Q: What does r2SCAN+rVV10 give for a monoclinic AsTeSe$_3$(011) slab in P2$_1$/m (remark: perhaps lowered by a distortion)?
A: The surface energy per unit area is 0.13 J/m².

Task: estimate the G₀W₀@r2SCAN result for cubic HgO in Pm$\bar{3}$m.
Answer: reduction in band dispersion at E$_F$ by G₀W₀ corrections to r²SCAN -2 %, G0W0 occupied bandwidth (r2SCAN starting point) 8.44 eV and Z(E$_F$) from r2SCAN-based G0W0 0.609

Task: estimate the r2SCAN, Reuss's bound at 300 K result for orthorhombic Mn$_8$Sn$_5$ in Pnma.
Answer: bulk modulus in the Reuss approximation at T = 300 K from the r2SCAN meta-GGA 60.3 GPa

Q: What does DFT-HSE06 give for Bi2SiO5 in Cmc21?
A: The magnetic moment is 0.00 μB per atom.

Q: What does r2SCAN+rVV10 give for monoclinic Ca$_4$Al$_2$Si$_2$O$_{11}$ in C2/c?
A: The rigidity modulus is 96 GPa and the tensile modulus is 239 GPa.

Q: What does rev-vdW-DF2 give for orthorhombic TlSrBr$_3$ in Cmcm?
A: The ρ$_{calc}$ is 5.03 g/cm3 and the energy relative to competing phases is 24 meV per atom.

Q: What does Boltzmann transport with scattering in proportion to the density of states (r2SCAN's bands fitted to HSE06's, with spin-orbit coupling) give for orthorhombic K$_2$Ni$_3$Se$_4$ in Fddd (temperature: 600, bands: hse06, doping: 19)?
A: The Seebeck coefficient α at 600 K for 10¹⁹ cm⁻³ electron doping with relaxation time τ ∝ 1/DOS is -463 uV/K and the Seebeck coefficient α at n$_h$ = 10¹⁹ cm⁻³ and T = 600 K with relaxation time τ ∝ 1/DOS is 441 uV/K.

Task: estimate the strained cells' levels (r2SCAN, without spin-orbit coupling) result for tetragonal PbLa$_2$S$_4$ in I$\bar{4}$2d.
Answer: deformation potential constant for holes 1.3 eV

Task: estimate the DFT-r2SCAN result for tetragonal MgGa$_2$SnN$_4$ in I$\bar{4}$2m.
Answer: rigidity modulus 84 GPa and tensile modulus 215 GPa

Task: estimate the DFT-r2SCAN result for Zr4AlC2 in Cmcm.
Answer: magnetic moment 0.00 μB per atom

Q: What does r2SCAN, with independent particles give for orthorhombic Pr$_2$MgGe$_3$ in Pnma?
A: The 193 nm k value of the film is 2.26 and the film refractive index at 193 nm is 1.18.

Task: estimate the an independent-particle absorption spectrum (r2SCAN, shifted to HSE06's gap) result for rhombohedral La$_3$BiO$_6$ in R$\bar{3}$ (gap: HSE06, wavelength: 589, thickness: 500).
Answer: calculated absorption onset offset E$_{onset}$ − E$_g$ 0.16 eV, refractive index at 589 nm 2.15 and birefringence at 589 nm 0.028

Task: estimate the Boltzmann equation in r2SCAN result for rhombohedral Sr$_6$CdZr(BO$_3$)$_6$ in R$\bar{3}$.
Answer: proportion of κ$_L$ due to wave-like phonon tunnelling at 300 K (Boltzmann equation, r2SCAN) 31.90 %, κ$_{ph}$ anisotropy ratio (max/min, 300 K, r2SCAN-BTE) 1.17, smallest principal value of the lattice thermal conductivity tensor at 300 K from the Boltzmann transport equation with r²SCAN 1.38 W/m-K, average phonon linewidth-to-frequency ratio at 300 K from the Boltzmann transport equation with r2SCAN 4.11 % and Tr(κ$_L$)/3 (r2SCAN, T = 300 K) 1.46 W/m-K

Task: estimate the DFT-r2SCAN result for monoclinic BiRuTe in P2$_1$/c.
Answer: rigidity modulus 69 GPa and tensile modulus 171 GPa

Task: estimate the DFT-r2SCAN result for MgZn3S4 in P-43m.
Answer: volume 20.3 A^3/atom

Q: What does DFT-r2SCAN give for orthorhombic V$_5$Cr in Cmmm?
A: The ρ$_{calc}$ is 6.52 g/cm3, the energy relative to competing phases is 15 meV per atom, the cohesion energy is 4.43 eV per atom and the electronic density of states at the Fermi level N(E$_F$) is 1.26 per eV per atom.